DFT results

| Crystal | Space group | System | Theory | Remark | Result |
|---|---|---|---|---|---|
| NaGdPd₂F₈ | I422, No. 97 | - | r2SCAN | the magnetic order is undecided | net moment 0.58 μB per atom |
| LuRuB₂ | Pnma, No. 62 | - | PBE | - | net moment 0.00 μB per atom |
| SnOsSe | Pmn2₁, No. 31 | spin-unpolarized | r2SCAN | - | theoretical band gap 0.24 eV |
| RbCuO | I4/mmm, No. 139 | - | PBE | - | theoretical least direct gap 1.12 eV |
| Tl₂SrCl₄ | P4/mmm, No. 123 | - | r²SCAN+rVV10 | - | net moment 0.00 μB per atom |
| Sr₂Sb | I4/mmm, No. 139 | - | r2SCAN | - | density 4.35 g/cm³; cohesive energy 3.10 eV/atom; states at Fermi level 0.28 per eV per atom |
| HfNiAu | I4mm, No. 107 | - | r2SCAN | - | net moment 0.00 μB per atom |
| LiTlTe | P6₃/mmc, No. 194 | - | r²SCAN+rVV10 | - | net moment 0.00 μB per atom |